Calculated properties

According to LDA, InGaAl4As6 (space group C222) (+2.4% biaxial strain in the (001) plane, other dimensions held) has an average electron effective mass of 0.05 mₑ.

At the PBE level, Fe1 Ga2 Te4 (space group P4̄2m) (at a pressure of 1.5 GPa) (remark: doubtful) shows a density of states within about 0.4 eV of the Fermi energy of 0.357 states/eV per atom.